DFT results

tetragonal Al3GaLa in I4mm by DFT-r2SCAN → ρab (phonon-limited, 300 K) 24.87 uOhm cm, c-axis resistivity due to electron-phonon scattering at room temperature 16.45 uOhm cm, electron-phonon coupling constant λ 0.484, electron mean free path λ (300 K) 6.728 nm
monoclinic I5K2Li3 in C2/m by DFT-r2SCAN → volume per atom 35 Å³/atom
BaAl2Te4 in Cccm by DFT-HSE06 → theoretical density 4.627 g/cm³, average nearest-neighbor distance 2.764 angstrom, cell length a 6.737 angstrom, b lattice parameter 12.20 angstrom, lattice parameter c 12.25 angstrom, avg. NN distance at the Al site (4 neighbors) 2.631 angstrom
orthorhombic CdCu2S2Se2Si in Fmm2 by DFT-PBEsol (remark: doubtful) → orientationally averaged electronic relative permittivity εr,∞ 9.078, directionally averaged long-wavelength refractive index 3.013
SrBaSeTe in R3m by PET-OMat-S+D3(BJ) (machine-learned potential) → elastic constant C44 30.79 GPa, polycrystalline Poisson's ratio ν (Hill average) 0.261, polycrystalline longitudinal elastic wave velocity vl 3.621 km s⁻¹, isotropic aggregate VS 2.059 km s⁻¹, θD^el 206.2 K
orthorhombic O2Sr in Cmcm by BLYP → calculated minimum direct energy gap 2.680 eV
CdZn2SeTe2 in P2, +2.4% uniaxial strain along [010] by DFT-PBEsol → E_strain 2.725 meV atom⁻¹, uniaxial normal stress (compression negative) 1.480 GPa
trigonal HgS2TeZn2 in P3m1 by TASK → calculated energy gap 0.9 eV
tetragonal Al2HfN4Zn in I-42m by BEEF-vdW → incompressibility 166 GPa
Cs2AlH5 in P4/mmm by DFT-PBEsol → Voigt–Reuss–Hill shear modulus 15.65 GPa, modulus of elasticity (Hill average) 37.16 GPa, elastic constant C11 42.66 GPa, elastic constant C12 -0.36 GPa, elastic constant C13 11.34 GPa
rhombohedral BiCa2O6Sc in R3 by DFT (LDA) → formation energy -2.7 eV atom⁻¹
BaSrLaHfO6 in Cm by MACE-MPA-0 (machine-learned potential) → formation energy -3.1 eV atom⁻¹
tetragonal O4SiTi in I-4 by DFT-PBEsol → Voigt–Reuss–Hill shear modulus 26.01 GPa, modulus of elasticity (Hill average) 72.24 GPa, elastic constant C11 147.9 GPa, elastic constant C12 79.14 GPa, elastic constant C13 97.19 GPa
rhombohedral F6NaRu in R-3 by DFT-PBEsol (remark: doubtful: two programs disagree under PBEsol) → volume per atom 17 Å³/atom
trigonal Al3InN4 in P3m1, [0001] axis strained uniaxially by +1% by r2SCANh → calculated minimum direct energy gap 2.410 eV
tetragonal C3Hf2Ti2 in I4/mmm by SevenNet-0 (machine-learned potential) → elastic constant C44 77.85 GPa, polycrystalline Poisson's ratio ν (Hill average) 0.274, polycrystalline longitudinal elastic wave velocity vl 6.196 km s⁻¹, isotropic aggregate VS 3.459 km s⁻¹, θD^el 487.4 K
monoclinic BiSb3Se6 in Pm by PET-OMAD-S+D3(BJ) (machine-learned potential) → formation energy -0.3 eV atom⁻¹
Sr2SnGaSi in Pm by RPA@r2SCAN → formation energy -0.5 eV atom⁻¹
tetragonal SnTi2V in P4/mmm by DFT-PBEsol → θD^el 393.3 K
orthorhombic AgSSeY in Cmm2 by r2SCAN+D3(BJ)-ATM → calculated energy gap 1.3 eV
monoclinic AsGa2Mg4N8P in Pm by DFT-PBEsol → formation energy -0.7 eV atom⁻¹
monoclinic Cu2S2Se2SnZn in C2 by DFT (LDA) (remark: doubtful: it includes the strain energy of another functional's geometry) → formation energy -0.5 eV atom⁻¹
hexagonal AlMgRh in P-62m by PET-MAD-S 1.6 (machine-learned potential) → incompressibility 106 GPa
orthorhombic K2LiNaSSe in Pmm2 by vdW-DF-C09 (remark: doubtful) → harmonic average of the effective mass of holes over crystal directions 1.270 m_e
rhombohedral Ba2Br6RbTl in R3 by PET-OMat-S (machine-learned potential) (remark: without LO-TO splitting) → highest phonon wavenumber at q = 0 (without LO–TO splitting) 125 cm^-1
CdHgS2 in Pmc21 by SOGGA11 → formation energy -0.4 eV atom⁻¹
rhombohedral MgScSe2 in R-3m by DFT-r2SCAN → volume per atom 20 Å³/atom
WRh3 in I4/mmm, at 5 GPa by DFT-HSE06 → minimum optical phonon frequency ω_min at the Γ point (imaginary modes negative) 118.0 cm^-1
monoclinic H3I3Se3TiZr2 in Cm by MS-B86bl (remark: doubtful: it includes the strain energy of another functional's geometry) → formation energy -0.8 eV atom⁻¹
Co2NiGe2 in R3m by DFT-r2SCAN → volume per atom 12 Å³/atom
monoclinic SSb6Se2Zn3 in Cm by HSE06+D3(BJ) → volume per atom 27 Å³/atom
cubic AlCo4Nb in F-43m by PBEsol+DMFT → largest long-lived d-shell local moment in the paramagnetic state 0.247 μB, largest unscreened (instantaneous) d-shell local moment 1.743 μB, mass enhancement m*/m 1.464